According to r²SCAN+rVV10 + harmonic transition-state theory on rescaled r²SCAN geometries and vibrations, I_i migration in CuAl2 (#140) (via kick-out of Al by I, along the fastest diffusion direction, [001]) (remark: not checked against measurements; the small cell strains the interstitial, raising its energy; the small cell strains the saddle, raising its energy; the whole cell distorts at a saddle, so it may depend much on the cell's size; one saddle of the network is mostly a move of host atoms, with an assumed prefactor; most of the impurity would be trapped at vacancies, so a measured diffusivity would be lower) has a log₁₀ D (D in m²/s) at 100 °C of -16.3, a log₁₀ D (D in m²/s) at 400 °C of -12.3, a log₁₀ D (D in m²/s) at 800 °C of -10.4, an effective activation energy of diffusivity, −k_B d(ln D)/d(1/T), at 400 °C of 0.66 eV and a log₁₀[D₀/(m² s⁻¹)] at 400 °C of -7.3. At the scalar-relativistic CCSD(T) level, a free pair of neutral strontium and palladium atoms (lowest electronic state found, head-on collision, vs. center-of-mass energy) (remark: not checked against measurements; less sure, as one determinant describes the pair poorly) shows a closest-approach distance at 1000 eV of 0.672 Å.